Relaxed structures from a DFT study of Zr on Ag's site at the 1/2⟨110⟩ edge dislocation in Ag (Fm-3m)

They can include metastable forms and reference structures, such as a clean host or a free molecule. Learned potentials proposed many of the starting structures, and made any amorphous part.

The defect in the dipole's cell (Ag743Zr), relaxed in PBEsol with the first 502 atoms held:
744
Lattice="44.7243 0 0 0.0742 28.0606 2.4825 0 0 9.93" pbc="T T T"
Ag 2.851 1.278 0.74
Ag 17.828 1.309 0.727
Ag 5.831 1.37 0.713
Ag 8.823 1.406 0.7
Ag 11.834 1.407 0.698
Ag 14.84 1.382 0.706
Ag 21.371 8.113 0.733
Ag 35.686 0.871 0.828
Ag 38.652 0.923 0.821
Ag 41.619 1.02 0.801
Ag 44.594 1.149 0.772
Ag 2.205 8.219 0.763
Ag 18.615 8.267 0.823
Ag 4.942 8.344 0.886
Ag 15.89 8.344 0.969
Ag 7.666 8.354 1.034
Ag 10.408 8.318 1.119
Ag 13.159 8.323 1.093
Ag 7.291 3.689 1.427
Ag 10.323 3.689 1.405
Ag 13.361 3.683 1.412
Ag 16.388 3.652 1.448
Ag 22.384 3.413 1.539
Ag 1.283 3.509 1.516
Ag 19.396 3.549 1.497
Ag 4.277 3.631 1.471
Ag 34.165 10.188 1.512
Ag 36.99 10.206 1.524
Ag 39.812 10.262 1.542
Ag 28.304 3.215 1.581
Ag 31.247 3.175 1.585
Ag 34.188 3.17 1.587
Ag 37.128 3.201 1.586
Ag 25.353 3.294 1.567
Ag 40.073 3.27 1.574
Ag 43.03 3.377 1.551
Ag 42.62 10.367 1.566
Ag 0.684 10.513 1.605
Ag 20.121 10.562 1.635
Ag 39.712 17.345 1.584
Ag 3.462 10.659 1.667
Ag 6.243 10.733 1.748
Ag 17.342 10.686 1.708
Ag 42.49 17.479 1.653
Ag 0.55 17.631 1.697
Ag 3.353 17.748 1.724
Ag 6.171 17.817 1.743
Ag 14.646 17.824 1.748
Ag 9.02 10.729 1.817
Ag 11.79 10.718 1.832
Ag 14.562 10.723 1.789
Ag 8.997 17.844 1.758
Ag 11.822 17.844 1.761
Ag 8.808 5.973 2.09
Ag 11.844 5.965 2.076
Ag 14.892 5.957 2.115
Ag 17.975 5.896 2.209
Ag 5.738 5.956 2.161
Ag 41.464 5.625 2.344
Ag 23.972 5.651 2.331
Ag 44.409 5.737 2.311
Ag 21.005 5.773 2.288
Ag 2.676 5.865 2.253
Ag 29.819 5.511 2.363
Ag 32.726 5.492 2.366
Ag 35.631 5.503 2.367
Ag 38.542 5.545 2.361
Ag 26.904 5.562 2.354
Ag 38.371 12.588 2.378
Ag 41.173 12.672 2.41
Ag 43.964 12.809 2.443
Ag 7.437 27.154 2.445
Ag 10.408 27.176 2.444
Ag 13.383 27.163 2.445
Ag 2.026 12.96 2.481
Ag 4.818 13.067 2.527
Ag 40.976 19.775 2.482
Ag 40.269 26.726 2.541
Ag 43.249 26.849 2.509
Ag 1.503 26.981 2.479
Ag 4.472 27.089 2.455
Ag 16.354 27.112 2.452
Ag 7.614 13.105 2.576
Ag 10.404 13.104 2.605
Ag 13.193 13.098 2.594
Ag 15.985 13.076 2.55
Ag 43.745 19.926 2.555
Ag 1.839 20.052 2.575
Ag 4.688 20.14 2.578
Ag 7.549 20.188 2.581
Ag 10.413 20.203 2.584
Ag 13.275 20.193 2.583
Ag 37.287 26.649 2.564
Ag 1.36 1.215 3.238
Ag 4.34 1.331 3.207
Ag 19.32 1.252 3.226
Ag 7.325 1.394 3.187
Ag 10.328 1.41 3.181
Ag 13.339 1.399 3.183
Ag 16.335 1.353 3.197
Ag 31.307 7.837 3.17
Ag 34.17 7.833 3.171
Ag 25.595 7.933 3.179
Ag 28.447 7.867 3.174
Ag 37.033 7.854 3.174
Ag 39.893 7.911 3.177
Ag 22.768 8.042 3.195
Ag 42.737 8.008 3.181
Ag 0.821 8.142 3.21
Ag 39.749 14.986 3.238
Ag 34.2 0.86 3.31
Ag 37.169 0.891 3.308
Ag 40.134 0.966 3.295
Ag 43.105 1.082 3.269
Ag 19.987 8.192 3.252
Ag 3.578 8.291 3.299
Ag 42.539 15.107 3.282
Ag 0.601 15.26 3.319
Ag 17.251 8.322 3.375
Ag 6.304 8.363 3.445
Ag 3.395 15.386 3.351
Ag 6.198 15.457 3.383
Ag 9.004 15.478 3.409
Ag 11.808 15.476 3.415
Ag 14.612 15.46 3.395
Ag 0.195 22.325 3.434
Ag 3.134 22.431 3.405
Ag 6.052 22.502 3.391
Ag 8.961 22.537 3.387
Ag 11.866 22.54 3.388
Ag 14.774 22.515 3.392
Ag 14.527 8.338 3.522
Ag 41.941 22.197 3.485
Ag 9.034 8.334 3.572
Ag 11.785 8.315 3.603
Ag 38.895 22.092 3.571
Ag 5.781 3.67 3.93
Ag 8.806 3.692 3.894
Ag 11.843 3.686 3.887
Ag 14.876 3.675 3.91
Ag 23.871 3.349 4.037
Ag 41.549 3.32 4.047
Ag 44.516 3.442 4.017
Ag 20.892 3.481 4.002
Ag 2.778 3.575 3.977
Ag 17.894 3.609 3.955
Ag 35.578 10.193 3.999
Ag 38.402 10.228 4.015
Ag 41.218 10.309 4.035
Ag 26.83 3.249 4.058
Ag 29.776 3.19 4.066
Ag 32.718 3.168 4.068
Ag 35.658 3.181 4.069
Ag 38.599 3.23 4.064
Ag 44.016 10.436 4.065
Ag 2.073 10.59 4.115
Ag 41.101 17.405 4.104
Ag 18.733 10.634 4.151
Ag 4.852 10.708 4.189
Ag 15.952 10.715 4.233
Ag 43.88 17.557 4.16
Ag 1.949 17.695 4.195
Ag 4.76 17.789 4.216
Ag 7.584 17.835 4.234
Ag 10.41 17.846 4.244
Ag 13.234 17.837 4.239
Ag 43.327 24.556 4.23
Ag 1.575 24.684 4.197
Ag 4.529 24.784 4.176
Ag 7.472 24.844 4.168
Ag 16.298 24.805 4.175
Ag 10.412 24.866 4.168
Ag 13.353 24.854 4.169
Ag 7.633 10.738 4.27
Ag 10.406 10.721 4.314
Ag 13.175 10.72 4.3
Ag 40.337 24.427 4.273
Ag 16.433 5.937 4.64
Ag 7.278 5.972 4.6
Ag 10.327 5.968 4.559
Ag 13.363 5.963 4.571
Ag 19.499 5.839 4.736
Ag 4.199 5.92 4.693
Ag 28.363 5.532 4.842
Ag 31.273 5.498 4.847
Ag 34.178 5.494 4.849
Ag 37.086 5.52 4.848
Ag 25.441 5.602 4.827
Ag 40.001 5.581 4.837
Ag 22.495 5.708 4.795
Ag 42.932 5.678 4.812
Ag 1.173 5.801 4.769
Ag 36.968 12.568 4.845
Ag 39.773 12.623 4.877
Ag 42.57 12.736 4.909
Ag 0.633 12.886 4.944
Ag 39.609 19.711 4.902
Ag 2.988 27.04 4.948
Ag 5.954 27.127 4.931
Ag 14.869 27.143 4.93
Ag 17.839 27.069 4.942
Ag 8.922 27.17 4.926
Ag 11.896 27.174 4.927
Ag 3.421 13.022 4.986
Ag 17.383 13.045 5.007
Ag 6.216 13.094 5.035
Ag 42.354 19.851 5.01
Ag 38.779 26.68 5.037
Ag 41.759 26.784 5.008
Ag 44.739 26.916 4.976
Ag 9.01 13.107 5.078
Ag 11.798 13.101 5.087
Ag 14.588 13.092 5.058
Ag 0.425 19.994 5.052
Ag 3.261 20.101 5.06
Ag 6.118 20.168 5.062
Ag 8.981 20.199 5.065
Ag 11.844 20.201 5.067
Ag 14.705 20.178 5.064
Ag 44.594 1.149 5.736
Ag 2.851 1.278 5.705
Ag 17.828 1.309 5.692
Ag 5.831 1.37 5.678
Ag 8.823 1.406 5.665
Ag 11.834 1.407 5.663
Ag 14.84 1.382 5.671
Ag 29.877 7.848 5.654
Ag 32.739 7.832 5.652
Ag 35.602 7.84 5.655
Ag 27.019 7.895 5.659
Ag 38.464 7.878 5.658
Ag 24.177 7.982 5.667
Ag 41.318 7.954 5.66
Ag 21.371 8.113 5.698
Ag 44.147 8.07 5.673
Ag 2.206 8.219 5.728
Ag 38.352 14.95 5.695
Ag 41.145 15.039 5.744
Ag 35.686 0.87 5.793
Ag 38.651 0.923 5.786
Ag 41.619 1.02 5.766
Ag 18.615 8.267 5.788
Ag 43.932 15.184 5.784
Ag 1.997 15.329 5.818
Ag 4.796 15.429 5.849
Ag 4.942 8.344 5.851
Ag 15.89 8.344 5.934
Ag 16.013 15.44 5.86
Ag 7.601 15.472 5.88
Ag 10.407 15.479 5.898
Ag 13.21 15.471 5.89
Ag 43.437 22.262 5.939
Ag 1.668 22.382 5.9
Ag 4.594 22.471 5.879
Ag 7.507 22.523 5.871
Ag 10.414 22.542 5.87
Ag 13.32 22.531 5.872
Ag 7.666 8.354 5.999
Ag 40.428 22.137 6.005
Ag 10.408 8.318 6.084
Ag 13.159 8.323 6.058
Ag 4.277 3.631 6.436
Ag 7.291 3.689 6.392
Ag 10.324 3.689 6.37
Ag 13.361 3.683 6.378
Ag 16.388 3.652 6.413
Ag 28.304 3.215 6.546
Ag 25.353 3.294 6.532
Ag 40.073 3.27 6.54
Ag 22.384 3.413 6.504
Ag 43.03 3.377 6.516
Ag 1.283 3.509 6.481
Ag 19.396 3.549 6.462
Ag 34.165 10.188 6.477
Ag 36.99 10.206 6.489
Ag 39.812 10.262 6.507
Ag 42.62 10.367 6.531
Ag 39.712 17.345 6.549
Ag 31.247 3.175 6.55
Ag 34.188 3.17 6.552
Ag 37.128 3.201 6.55
Ag 0.684 10.512 6.57
Ag 20.121 10.562 6.6
Ag 3.462 10.659 6.632
Ag 42.49 17.479 6.618
Ag 8.942 24.859 6.65
Ag 6.243 10.733 6.713
Ag 17.343 10.687 6.673
Ag 0.55 17.631 6.662
Ag 3.353 17.748 6.689
Ag 6.171 17.817 6.708
Ag 8.997 17.844 6.723
Ag 11.822 17.844 6.725
Ag 14.646 17.824 6.713
Ag 41.834 24.489 6.733
Ag 0.092 24.622 6.695
Ag 3.054 24.738 6.667
Ag 6.001 24.819 6.653
Ag 14.825 24.834 6.654
Ag 11.883 24.864 6.651
Ag 9.02 10.73 6.781
Ag 11.79 10.718 6.797
Ag 14.563 10.723 6.754
Ag 38.835 24.379 6.779
Ag 11.843 5.965 7.041
Ag 5.738 5.956 7.126
Ag 8.807 5.973 7.055
Ag 14.893 5.957 7.08
Ag 2.676 5.865 7.218
Ag 17.974 5.896 7.174
Ag 29.819 5.511 7.328
Ag 32.726 5.492 7.331
Ag 35.631 5.503 7.332
Ag 38.542 5.546 7.326
Ag 26.904 5.562 7.319
Ag 41.464 5.625 7.309
Ag 23.972 5.651 7.296
Ag 44.409 5.737 7.276
Ag 21.005 5.773 7.252
Ag 38.371 12.589 7.343
Ag 41.173 12.673 7.375
Ag 43.964 12.809 7.408
Ag 2.026 12.96 7.446
Ag 40.976 19.775 7.447
Ag 1.503 26.981 7.444
Ag 4.472 27.089 7.42
Ag 16.354 27.112 7.416
Ag 7.437 27.154 7.41
Ag 10.408 27.176 7.409
Ag 13.383 27.163 7.411
Ag 4.818 13.067 7.492
Ag 7.614 13.105 7.541
Ag 15.985 13.076 7.515
Ag 43.745 19.926 7.52
Ag 1.839 20.052 7.54
Ag 4.688 20.14 7.543
Ag 7.549 20.188 7.546
Ag 10.413 20.203 7.549
Ag 13.275 20.193 7.548
Ag 37.287 26.649 7.529
Ag 40.269 26.726 7.506
Ag 43.249 26.849 7.474
Ag 10.404 13.104 7.57
Ag 13.192 13.098 7.559
Ag 10.327 1.41 8.146
Ag 13.339 1.398 8.148
Ag 31.307 7.837 8.135
Ag 34.17 7.833 8.136
Ag 25.595 7.933 8.144
Ag 28.447 7.867 8.139
Ag 37.033 7.854 8.139
Ag 39.893 7.911 8.141
Ag 42.737 8.008 8.146
Ag 43.105 1.082 8.234
Ag 1.36 1.215 8.203
Ag 4.34 1.331 8.172
Ag 19.32 1.252 8.191
Ag 7.325 1.394 8.152
Ag 16.335 1.353 8.162
Ag 22.768 8.043 8.16
Ag 0.821 8.142 8.175
Ag 19.987 8.192 8.217
Ag 39.749 14.986 8.203
Ag 42.539 15.107 8.247
Ag 34.2 0.86 8.275
Ag 37.169 0.891 8.273
Ag 40.134 0.966 8.26
Ag 3.578 8.291 8.264
Ag 17.251 8.322 8.34
Ag 0.601 15.26 8.284
Ag 3.395 15.386 8.316
Ag 6.198 15.457 8.348
Ag 6.304 8.363 8.41
Ag 9.004 15.478 8.374
Ag 11.808 15.476 8.38
Ag 14.612 15.46 8.36
Ag 41.941 22.198 8.45
Ag 0.196 22.325 8.399
Ag 3.134 22.43 8.37
Ag 6.052 22.502 8.356
Ag 8.961 22.537 8.352
Ag 11.866 22.54 8.353
Ag 14.774 22.515 8.357
Ag 9.034 8.333 8.537
Ag 14.527 8.338 8.487
Ag 38.895 22.092 8.536
Ag 11.785 8.315 8.568
Ag 2.778 3.575 8.942
Ag 17.894 3.609 8.92
Ag 5.782 3.67 8.895
Ag 8.805 3.692 8.86
Ag 11.843 3.686 8.852
Ag 14.877 3.675 8.874
Ag 26.83 3.249 9.023
Ag 29.776 3.19 9.031
Ag 32.718 3.168 9.033
Ag 35.658 3.181 9.034
Ag 38.599 3.23 9.029
Ag 23.871 3.349 9.002
Ag 41.55 3.319 9.012
Ag 44.516 3.442 8.982
Ag 20.893 3.481 8.967
Ag 35.578 10.193 8.964
Ag 38.402 10.228 8.98
Ag 41.218 10.309 9
Ag 44.016 10.436 9.03
Ag 2.073 10.59 9.08
Ag 18.732 10.634 9.116
Ag 41.101 17.405 9.068
Ag 43.88 17.557 9.124
Ag 4.529 24.783 9.141
Ag 7.472 24.844 9.133
Ag 16.298 24.805 9.14
Ag 10.413 24.866 9.133
Ag 13.353 24.854 9.134
Ag 4.852 10.708 9.154
Ag 7.633 10.737 9.235
Ag 15.952 10.715 9.198
Ag 1.949 17.695 9.159
Ag 4.761 17.789 9.18
Ag 7.584 17.835 9.198
Ag 10.41 17.847 9.208
Ag 13.234 17.837 9.203
Ag 40.337 24.427 9.238
Ag 43.327 24.556 9.195
Ag 1.575 24.684 9.162
Ag 10.405 10.721 9.279
Ag 13.175 10.721 9.265
Ag 10.328 5.968 9.524
Ag 13.363 5.963 9.535
Ag 16.434 5.937 9.606
Ag 7.278 5.973 9.566
Ag 1.173 5.801 9.734
Ag 19.5 5.839 9.701
Ag 4.199 5.92 9.658
Ag 28.363 5.532 9.807
Ag 31.273 5.498 9.812
Ag 34.178 5.494 9.814
Ag 37.086 5.52 9.813
Ag 25.441 5.602 9.792
Ag 40.001 5.581 9.802
Ag 22.495 5.708 9.76
Ag 42.932 5.678 9.777
Ag 36.968 12.568 9.81
Ag 39.773 12.623 9.842
Ag 42.57 12.736 9.874
Ag 0.633 12.886 9.909
Ag 39.609 19.711 9.866
Ag 44.739 26.916 9.94
Ag 2.988 27.04 9.912
Ag 5.954 27.127 9.895
Ag 14.869 27.143 9.894
Ag 17.839 27.069 9.906
Ag 8.921 27.17 9.89
Ag 11.896 27.174 9.892
Ag 3.421 13.022 9.951
Ag 17.383 13.045 9.972
Ag 6.216 13.094 10
Ag 9.01 13.106 10.043
Ag 14.588 13.092 10.023
Ag 42.354 19.851 9.974
Ag 0.425 19.994 10.016
Ag 3.261 20.101 10.024
Ag 6.118 20.168 10.026
Ag 8.981 20.199 10.029
Ag 11.844 20.201 10.031
Ag 14.705 20.178 10.028
Ag 38.779 26.68 10.001
Ag 41.759 26.784 9.972
Ag 11.798 13.101 10.052
Ag 29.877 7.848 10.619
Ag 32.739 7.832 10.617
Ag 35.602 7.84 10.62
Ag 27.019 7.895 10.624
Ag 38.464 7.878 10.623
Ag 24.177 7.982 10.632
Ag 41.318 7.954 10.625
Ag 44.147 8.07 10.638
Ag 38.352 14.95 10.66
Ag 41.145 15.039 10.708
Ag 43.932 15.184 10.748
Ag 1.997 15.329 10.782
Ag 4.796 15.429 10.813
Ag 16.014 15.439 10.824
Ag 7.601 15.472 10.844
Ag 4.595 22.471 10.843
Ag 7.507 22.523 10.835
Ag 10.414 22.542 10.834
Ag 13.32 22.531 10.836
Ag 10.406 15.479 10.862
Ag 13.21 15.471 10.854
Ag 43.437 22.262 10.903
Ag 1.668 22.382 10.864
Ag 40.428 22.137 10.969
Ag 3.054 24.739 11.631
Ag 6.002 24.819 11.617
Ag 14.825 24.834 11.618
Ag 8.943 24.859 11.614
Ag 11.883 24.864 11.615
Ag 38.835 24.379 11.743
Ag 41.834 24.489 11.697
Ag 0.092 24.622 11.659
Ag 26.765 0.948 0.816
Ag 29.741 0.883 0.825
Ag 32.715 0.86 0.828
Ag 23.792 1.055 0.793
Ag 20.811 1.187 0.761
Ag 28.518 10.221 1.529
Ag 31.339 10.191 1.514
Ag 25.703 10.288 1.552
Ag 22.903 10.405 1.587
Ag 25.829 17.37 1.58
Ag 23.046 17.5 1.645
Ag 20.264 17.659 1.694
Ag 17.462 17.767 1.724
Ag 30.082 19.676 2.203
Ag 32.82 19.714 2.153
Ag 35.543 19.692 2.207
Ag 32.761 12.553 2.337
Ag 35.566 12.558 2.349
Ag 38.258 19.674 2.345
Ag 27.155 12.608 2.385
Ag 29.958 12.566 2.353
Ag 24.358 12.706 2.421
Zr 27.313 19.761 2.358
Ag 21.568 12.85 2.458
Ag 18.78 12.994 2.499
Ag 24.52 19.792 2.477
Ag 21.756 19.954 2.547
Ag 25.285 26.762 2.535
Ag 22.305 26.883 2.505
Ag 19.326 27.014 2.472
Ag 18.962 20.079 2.573
Ag 16.126 20.155 2.58
Ag 31.283 26.634 2.575
Ag 34.29 26.625 2.572
Ag 28.278 26.678 2.56
Ag 28.583 14.946 3.194
Ag 31.375 14.931 3.153
Ag 34.163 14.926 3.153
Ag 36.954 14.931 3.187
Ag 25.788 15.011 3.243
Ag 28.254 0.911 3.299
Ag 31.227 0.867 3.308
Ag 25.282 0.996 3.288
Ag 22.297 1.124 3.264
Ag 22.999 15.142 3.285
Ag 20.21 15.295 3.325
Ag 17.414 15.406 3.358
Ag 20.633 22.358 3.435
Ag 17.694 22.456 3.407
Ag 23.615 22.234 3.49
Ag 29.671 22.045 3.619
Ag 26.639 22.189 3.615
Ag 32.771 22.066 3.675
Ag 35.819 22.062 3.655
Ag 30.001 17.31 3.949
Ag 32.774 17.313 3.921
Ag 35.548 17.298 3.95
Ag 27.109 10.249 4.022
Ag 29.928 10.204 4.003
Ag 32.753 10.187 3.993
Ag 24.302 10.342 4.05
Ag 27.221 17.328 4.031
Ag 38.324 17.308 4.025
Ag 21.511 10.48 4.09
Ag 24.443 17.44 4.102
Ag 21.661 17.59 4.156
Ag 18.864 17.722 4.193
Ag 16.054 17.801 4.22
Ag 22.226 24.589 4.228
Ag 19.253 24.715 4.195
Ag 31.248 24.332 4.339
Ag 34.297 24.342 4.345
Ag 28.246 24.391 4.321
Ag 37.328 24.352 4.318
Ag 25.189 24.497 4.286
Ag 31.411 19.715 4.646
Ag 34.157 19.709 4.651
Ag 31.361 12.559 4.825
Ag 34.163 12.556 4.824
Ag 28.682 19.673 4.808
Ag 36.889 19.674 4.75
Ag 25.755 12.65 4.886
Ag 28.556 12.584 4.852
Ag 22.961 12.773 4.921
Ag 25.934 19.764 4.907
Ag 20.175 12.929 4.959
Ag 23.175 19.886 4.991
Ag 29.785 26.648 5.05
Ag 26.784 26.709 5.031
Ag 23.783 26.835 5.011
Ag 20.813 26.951 4.97
Ag 20.389 20.024 5.052
Ag 17.557 20.123 5.059
Ag 32.782 26.621 5.054
Ag 35.791 26.631 5.052
Ag 32.767 14.933 5.63
Ag 35.558 14.927 5.649
Ag 20.811 1.186 5.729
Ag 29.979 14.937 5.65
Ag 27.184 14.964 5.707
Ag 24.394 15.073 5.746
Ag 26.769 0.946 5.781
Ag 29.739 0.884 5.79
Ag 32.715 0.86 5.792
Ag 23.793 1.054 5.76
Ag 21.607 15.223 5.787
Ag 18.813 15.358 5.823
Ag 22.111 22.298 5.941
Ag 19.157 22.411 5.901
Ag 16.23 22.489 5.88
Ag 25.115 22.182 6.025
Ag 28.2 22.091 6.105
Ag 31.25 22.068 6.146
Ag 37.353 22.067 6.102
Ag 34.289 22.064 6.153
Ag 31.388 17.314 6.412
Ag 34.159 17.308 6.409
Ag 28.517 10.22 6.493
Ag 31.341 10.191 6.479
Ag 25.703 10.287 6.517
Ag 22.903 10.405 6.55
Ag 28.612 17.305 6.476
Ag 36.934 17.296 6.467
Ag 25.832 17.376 6.548
Ag 23.051 17.512 6.613
Ag 20.264 17.661 6.658
Ag 17.461 17.767 6.691
Ag 23.712 24.525 6.741
Ag 20.733 24.656 6.694
Ag 17.773 24.765 6.666
Ag 32.776 24.345 6.83
Ag 35.813 24.341 6.817
Ag 26.72 24.408 6.773
Ag 29.748 24.359 6.813
Ag 32.779 19.719 7.115
Ag 30.048 19.697 7.2
Ag 35.526 19.691 7.169
Ag 29.958 12.566 7.317
Ag 32.761 12.557 7.302
Ag 35.566 12.557 7.314
Ag 27.298 19.697 7.316
Ag 38.249 19.675 7.309
Ag 27.155 12.602 7.353
Ag 24.357 12.705 7.385
Ag 21.568 12.851 7.421
Ag 24.546 19.803 7.425
Ag 19.325 27.015 7.438
Ag 18.78 12.994 7.464
Ag 21.793 19.959 7.514
Ag 18.976 20.078 7.537
Ag 16.133 20.155 7.545
Ag 31.279 26.635 7.537
Ag 34.289 26.624 7.535
Ag 28.279 26.68 7.514
Ag 25.289 26.759 7.501
Ag 22.302 26.884 7.473
Ag 31.375 14.933 8.12
Ag 34.164 14.926 8.115
Ag 22.303 1.117 8.227
Ag 28.583 14.948 8.158
Ag 36.956 14.932 8.153
Ag 25.79 15.012 8.206
Ag 22.997 15.139 8.25
Ag 28.253 0.911 8.269
Ag 31.226 0.866 8.275
Ag 25.282 0.995 8.252
Ag 20.21 15.294 8.286
Ag 17.413 15.404 8.324
Ag 20.632 22.358 8.402
Ag 17.692 22.455 8.37
Ag 26.661 22.118 8.538
Ag 23.616 22.227 8.464
Ag 29.741 22.085 8.607
Ag 32.776 22.068 8.643
Ag 35.815 22.06 8.618
Ag 30.004 17.311 8.919
Ag 32.778 17.311 8.884
Ag 35.546 17.299 8.913
Ag 27.108 10.244 8.989
Ag 29.927 10.201 8.967
Ag 32.754 10.185 8.956
Ag 24.301 10.339 9.015
Ag 27.224 17.331 8.996
Ag 38.324 17.308 8.989
Ag 21.509 10.478 9.053
Ag 24.435 17.424 9.062
Ag 21.656 17.588 9.119
Ag 18.862 17.72 9.157
Ag 16.053 17.8 9.184
Ag 25.22 24.455 9.239
Ag 22.226 24.585 9.196
Ag 19.252 24.715 9.163
Ag 34.297 24.344 9.311
Ag 28.232 24.401 9.257
Ag 31.262 24.355 9.311
Ag 37.329 24.351 9.282
Ag 31.413 19.71 9.628
Ag 34.157 19.709 9.605
Ag 28.665 19.71 9.719
Ag 36.888 19.674 9.716
Ag 31.363 12.549 9.787
Ag 25.755 12.649 9.85
Ag 28.557 12.58 9.814
Ag 34.164 12.554 9.787
Ag 25.913 19.721 9.832
Ag 22.957 12.764 9.884
Ag 20.174 12.928 9.924
Ag 20.815 26.949 9.937
Ag 23.174 19.877 9.971
Ag 20.388 20.023 10.007
Ag 17.558 20.122 10.025
Ag 32.786 26.627 10.021
Ag 35.792 26.631 10.017
Ag 26.78 26.708 9.996
Ag 29.776 26.65 10.014
Ag 23.798 26.815 9.967
Ag 29.985 14.919 10.612
Ag 32.772 14.925 10.594
Ag 35.559 14.927 10.613
Ag 27.186 14.965 10.664
Ag 24.388 15.056 10.708
Ag 21.603 15.217 10.751
Ag 18.814 15.358 10.787
Ag 16.23 22.489 10.845
Ag 22.12 22.292 10.908
Ag 19.156 22.41 10.865
Ag 25.176 22.147 11.001
Ag 28.202 22.147 11.025
Ag 31.258 22.072 11.119
Ag 34.293 22.063 11.121
Ag 37.352 22.066 11.065
Ag 28.62 17.302 11.427
Ag 31.397 17.297 11.371
Ag 34.163 17.305 11.377
Ag 36.933 17.295 11.429
Ag 17.773 24.765 11.631
Ag 26.721 24.426 11.747
Ag 23.724 24.515 11.691
Ag 20.738 24.654 11.657
Ag 32.78 24.345 11.798
Ag 35.815 24.341 11.782
Ag 29.754 24.372 11.78
